Computed values

Compound; Symmetry; Case; Method; Remark; Spectral width of the emission at T = 0 K (h⁺ capture, initial q = 0) [eV]
monoclinic HfO2; P21/c; W on Hf's site, net spin 1 μB at charge +1 and 2 μB at charge 0; HSE06; "the host also self-traps holes; such values missed their lab check"; 0.53